tetragonal LaIr₂Al₂ [P4/nmm] by DFT-r2SCAN => density of states at the Fermi energy including spin-orbit interaction 0.44 per eV per atom, cohesive energy per atom with spin-orbit coupling (SOC) 5.71 eV per atom
Ca11Si4O18S [I4/mmm] by DFT-r2SCAN => electron effective mass m* 0.48 m0